{"formula": "Pd3Pt2NiSiGe2", "sg": "Pm, no. 6", "xc": "revTPSS", "remark": "doubtful: it includes the strain energy of another functional's geometry", "mixing energy relative to Pd3Pt2NiGe3 and Pd3Pt2NiSi3 in the Pm structure [meV/atom]": 3.950}